Simulation summary

[ωB97M-V/SMD//B3LYP-D4 with no outer waters] formation of trigonal-bipyramidal [ZnI(H₂O)₄]⁺(aq) from octahedral [ZnI(H₂O)₅]⁺(aq) (both singlets), water in the balanced reaction taken as liquid (remark: not checked against measurements): change in standard Gibbs free energy at 25 °C = -1.6 kJ mol⁻¹
[PBE0-D3(BJ)/SMD//B3LYP-D4 with no outer waters] aqueous conversion of [Ru(NH2OH)(OH)(H2O)4]²⁺ (octahedral, doublet, ligand bound by 1 amine N, protonated at O on N) to [Ru(NH2OH)(OH)(H2O)4]²⁺ (octahedral, doublet, ligand bound by 1 O on N, protonated at amine N), ligand, in any protonation state: hydroxylamine (remark: not checked against measurements): change in standard Gibbs free energy at 25 °C = 7.1 kJ mol⁻¹
[ωB97M-V/SMD//B3LYP-D4 with no outer waters] the aqueous conversion of [Pb(NH3)(H2O)5]²⁺ (distorted pentagonal pyramidal, singlet) to [Pb(NH3)(H2O)4]²⁺ (square pyramidal, singlet), balanced by liquid water (remark: not checked against measurements): change in standard Gibbs free energy at 25 °C = -3.9 kJ mol⁻¹
[ωB97M-V/SMD//B3LYP-D4 with 12 explicit outer waters and a learned potential's vibrations] aqueous conversion of [CeCl2(H2O)6]²⁺ (square antiprismatic, singlet) to [CeCl2(H2O)6]²⁺ (dodecahedral, singlet) (remark: not checked against measurements; unsure by about 10 kJ/mol): change in standard Gibbs free energy at 25 °C = 12.0 kJ mol⁻¹